{"formula": "Cu₇Au₂", "sg": "P3̄1m", "xc": "DFT-PBEsol", "average volume per atom [Å³ per atom]": 13}